Calculated properties

Within DFT-PBEsol, V2AsC [#194] is found to have an electron-phonon resistivity at 300 K of 28.0 μΩ cm. In experiments on it, the resistivity is 130 μΩ cm (300 K). Within DFT-PBEsol, Rh2Sb [#194] is found to have an electron-phonon resistivity at 300 K of 33.4 μΩ cm. Within DFT-PBEsol, TiW2 [#164] is found to have an electron-phonon resistivity at 300 K of 14.3 μΩ cm. ordered TiIn0.5Ga0.5 [#123] was studied in DFT-r2SCAN, where its electron-phonon resistivity at 300 K equals 17.1 μΩ cm. RhIr [P-3m1] was studied in DFT-PBEsol, where its electron-phonon resistivity at 300 K equals 8.9 μΩ cm. Within DFT-r2SCAN, AgPdP [#216] is found to have an electron-phonon resistivity at 300 K of 20.0 μΩ cm. Within DFT-r2SCAN, SrTiIr [#129] is found to have an electron-phonon resistivity at 300 K of 91.0 μΩ cm. NbPt3 [P4/mmm] was studied in DFT-PBEsol, where its electron-phonon resistivity at 300 K equals 10.6 μΩ cm. Within DFT-PBEsol, SrHf2Pt2 [#139] is found to have an electron-phonon resistivity at 300 K of 20.8 μΩ cm. Within DFT-r2SCAN, HfV2C3 [P-3m1] is found to have an electron-phonon resistivity at 300 K of 84.3 μΩ cm. Hf2Ta2CN3 [#47] was studied in DFT-r2SCAN, where its electron-phonon resistivity at 300 K equals 29.5 μΩ cm. Mo2CGe [R3m] (on the lattice of V2CGe) was studied in DFT-PBEsol, where its electron-phonon resistivity at 300 K equals 33.1 μΩ cm. MgCu2Zn3 [P6/mmm] was studied in DFT-r2SCAN, where its electron-phonon resistivity at 300 K equals 9.7 μΩ cm. Hf4NiGe [#97] was studied in DFT-PBEsol (remark: doubtful), where its electron-phonon resistivity at 300 K equals 110.7 μΩ cm. Within DFT-PBEsol, ScPd2Zn3 [#191] is found to have an electron-phonon resistivity at 300 K of 14.6 μΩ cm. Ti2InAlC [#123] was studied in DFT-r2SCAN, where its electron-phonon resistivity at 300 K equals 44.4 μΩ cm.